Calculated properties

With r2SCAN with independent particles and HSE06's gap, where absorption reaches 1 per μm, we obtain for Cu10W8O29 (C2/m, No. 12) (gap: HSE06, wavelength: 589, thickness: 500) (remark: 0.41 eV above the gap) an optical absorption edge taken at α = 1 μm⁻¹ of 1.42 eV.

Calculations on the Cd4TlBiAs4 (001) surface (P2/m, No. 10) with r2SCAN+rVV10 yield a vacuum work function of 3.79 eV.

With r2SCAN, we obtain for Cu5ScO4 (Immm, No. 71) a formation enthalpy of -1.24 eV/atom.

Calculations on Co5Si3 (Cmmm) with r2SCAN yield a theoretical Eg of 0.00 eV.